Formula; Space group; Case; Functional; Fractional four-phonon contribution to the inverse lifetime of heat-carrying phonons at 300 K from Boltzmann transport theory at the r2SCAN level [%]; Thermal-conductivity-weighted median phonon mean free path at 300 K from r2SCAN BTE calculations [nm]
trigonal lithium cadmium scandium fluoride LiCdScF6; #163; temperature: 300; r2SCAN meta-GGA; 11; 8.3
trigonal KSbTeO6; #149; temperature: 300; r2SCAN meta-GGA; 10; 33.2